DFT results

Within PBEsol, ordered Zn0.75Cd0.25Te (P-43m) is found to have a formation energy referenced to the F-43m phases of ZnTe and CdTe of 9.815 meV per atom. ordered Zn0.25Cd0.75Te (P-43m) was studied in r2SCAN (remark: doubtful: it includes the strain energy of another functional's geometry), where its formation energy referenced to the F-43m phases of ZnTe and CdTe equals 7.788 meV per atom.